r2SCAN+rVV10 predicts that initially bare amorphous Al2O3, after replacing 0.9 O per nm² by S (1.11 nm² cell) (remark: one patch of a glass that a learned potential made) has a vacuum level offset between the modified and unmodified surfaces (modified minus unmodified), referenced to the bulk-like region of the slab of 0.22 eV.
HSE06//r2SCAN+rVV10 predicts that S-adsorbed Ge(100) (θ = 9.4 S/nm², clean starting surface: p(2×2), buckled dimers) (lateral cell area of 1.28 nm²) (remark: a rebuilt layer, which a real surface needn't reach; r2SCAN+rVV10 missed its lab check on level shifts) has a vacuum level offset between the modified and unmodified surfaces (modified minus unmodified), referenced to the bulk-like region of the slab of 1.42 eV.
rev-vdW-DF2//r2SCAN+rVV10 predicts that a β-Si3N4(10-10) slab, initially clean, following replacement of nitrogen by bromine (2.3 N nm⁻², 3 Br for each) (lateral cell area of 1.32 nm²) (remark: a rebuilt layer, which a real surface needn't reach) has a vacuum level offset between the modified and unmodified surfaces (modified minus unmodified), referenced to the bulk-like region of the slab of -0.10 eV.
rev-vdW-DF2//r2SCAN+rVV10 predicts that 4H-SiC(0001) (top Si atoms each bonded to one H) after replacing 12.2 H/nm² with Cl (lateral cell area of 0.98 nm²) (remark: a rebuilt layer, which a real surface needn't reach; on the hexagonally stacked one of this polytype's two terraces; r2SCAN+rVV10 missed its lab check on level shifts) has a vacuum level offset between the modified and unmodified surfaces (modified minus unmodified), referenced to the bulk-like region of the slab of 0.63 eV.
RPBE//r2SCAN+rVV10 gives initially bare α-quartz SiO2(0001), closed by siloxane bridges, after replacing 2.8 O per nm² by 2 Cl each (1.44 nm² cell) (remark: a rebuilt layer, which a real surface needn't reach) a vacuum level offset between the modified and unmodified surfaces (modified minus unmodified), referenced to the bulk-like region of the slab of 0.06 eV.